DFT results

According to r2SCAN, PdU₂S₄(111) surface in Fdd2 (a half layer of U termination above S, from the bulk band edges) has an electron affinity of 4.0 eV. According to HSE06, Li(Hg) in HgCd₂SeS₂ in Cmc2₁ (remark: further charges may be stable) has a transition level above valence band (0/-1) of 0.05 eV and a transition level below conduction band (0/-1) of 1.34 eV. According to DD-RSH-CAM, Ge(P) in chalcopyrite BeGeP₂ has a transition level above valence band (+1/0) of 0.11 eV, a transition level below conduction band (+1/0) of 1.58 eV, a transition level above valence band (0/-1) of 0.66 eV and a transition level below conduction band (0/-1) of 1.03 eV. According to r2SCAN, a (101) slab of CoAs (cobalt arsenide) in Pnma (As termination above Co₂As) has a work function of 5.1 eV. According to HSE06, Nd₃CuSnS₇(101̄0) surface in P6₃ (a half layer of Cu termination above S, from the bulk band edges) (remark: 4f levels left out) has an electron affinity of 3.5 eV. At the r2SCAN level, Va(Mn)[0] in C1b MnAuSn (Mn-rich) shows a formation energy of 1.3 eV. At the r²SCAN+rVV10 with HSE06 band edges level, S(Cl) in LiNb₆Cl₁₉ in Pmma (4j site at (0.15, 0.5, 0.93)) shows an emission width at 300 K (hole capture at charge -1) of 0.30 eV. According to r2SCAN, a (112) slab of YVO₄ (yttrium orthovanadate) in Cmcm (O termination above O, from the bulk band edges) has an electron affinity of 4.2 eV. According to HSE06, interstitial Sc in spinel MgSc2Se4 in Fd-3m (remark: further charges may be stable) has a transition level above valence band (+3/+2) of 1.41 eV, a transition level below conduction band (+3/+2) of 0.62 eV, a transition level above valence band (+2/+1) of 1.97 eV and a transition level below conduction band (+2/+1) of 0.07 eV. At the r2SCAN level, alpha-strontium germanate shows a formation energy of -2.5 eV per atom. At the HSE06 level, the Va(Ge)–Va(O) pair in α-quartz germania (remark: the host may rearrange around v_Ge–v_O(-4); v_Ge–v_O(-4) may not be converged; v_Ge–v_O can rearrange into a lower defect; shallow levels aren't counted) shows a lowest stable charge of -4 e. According to r2SCAN, Y₃Si₅(130) surface in Fdd2 (Si termination above Y₆Si₈) has a tensile surface stress averaged over directions of 0.4 N/m. According to r²SCAN with HSE06 band edges, Mg(Li) in beta-trilithium phosphate (Wyckoff position 2a (0, 0.16, 0)) has a unpaired electrons (charge +1) of 0.00, a unpaired electrons (charge 0) of 1 and a unpaired electrons (charge -1) of 0.00. When SiC (6H, P63mc) is measured, the defect level above the valence band is 0.6 eV (for Be, acceptor, deep Be centres with adjacent C vacancy) and the defect level above the valence band is 600 meV, or 0.6 eV (for Be, 300 to 1000 K, acceptor, second of two levels, Hall data). When SiC (phase not stated) is measured, the defect level above the valence band is 0.42 eV (for Be, Hall mobility, acceptor, one of two levels of double acceptor, simplified analysis, Hall measurements). At the r²SCAN with HSE06 band edges level, Be(C) in 4H-silicon carbide in P6₃mc (Wyckoff position 2a (0, 0, 0.19)) (remark: further charges may be stable) shows a transition level below conduction band (0/-1) of 1.32 eV, a transition level above valence band (-1/-2) of 2.42 eV and a transition level below conduction band (-1/-2) of 0.72 eV. According to r2SCAN, ordered Mg₀.₁₂₅Zn₀.₈₇₅Se in F4̄3m has a volume of 23 Å³ per atom. According to r2SCAN, rosiaite-type strontium metaantimonate(101̄0) surface (a half layer of SrO₂ termination above Sb) has a surface energy of 1.3 J/m².